Computed values

Formula & Space group & System & Theory & Result \\
\hline
zinc-blende gallium bismide & - & under uniaxial strain of +1% in the [110] direction & PET-OMAD-S (machine-learned potential) & energy relative to the unstrained structure 0.407 meV per atom; stress along the uniaxial loading direction (positive for tension) 0.414 GPa \\
GeBi$_2$Se$_2$Te$_2$ & - & sheet, +1% in-plane uniaxial strain perpendicular to the shortest lattice vector & PET-OMAD-S (machine-learned potential) & energy relative to the unstrained structure 0.390 meV per atom; uniaxial membrane stress (negative in compression) 0.569 N/m \\
neodymium iridate & Fd$\bar{3}$m & +1.5% biaxial strain parallel to (001) & SevenNet-l3i5 (machine-learned potential) & energy relative to the unstrained structure 4.790 meV per atom; ⟨σ$_∥$⟩ (tension positive) 3.912 GPa \\
HfZrS$_2$Se$_2$ & - & sheet, -0.75% in-plane biaxial strain & SevenNet-l3i5 (machine-learned potential) & energy relative to the unstrained structure 1.151 meV per atom; mean normal membrane stress (tension positive) -0.622 N/m \\
Mo4SSeTe6 & No. 156 & +1.6% biaxial strain in the (0001) plane & r2SCAN+rVV10 & energy relative to the unstrained structure 6.018 meV per atom; ⟨σ$_∥$⟩ (tension positive) 2.547 GPa \\
CdZn$_2$S$_3$ & P3m1 & +0.8% biaxial strain parallel to (0001) & Stillinger-Weber (force field) & energy relative to the unstrained structure 1.263 meV per atom; ⟨σ$_∥$⟩ (tension positive) 1.198 GPa \\
Mo$_6$SnS$_8$ & R$\bar{3}$ & -0.8% biaxial strain parallel to (10$\bar{1}$0) & GGA-PBEsol & energy relative to the unstrained structure 1.261 meV per atom; ⟨σ$_∥$⟩ (tension positive) -1.313 GPa \\
tetragonal strontium magnesium molybdenum oxide & - & under uniaxial strain of -1.2% in the [100] direction & PET-OMat-S (machine-learned potential) & energy relative to the unstrained structure 1.070 meV per atom; stress along the uniaxial loading direction (positive for tension) -2.245 GPa \\